Computed values

According to r2SCAN+rVV10, Hg2SiO4 (Fddd) has a formation enthalpy of -1.55 eV per atom.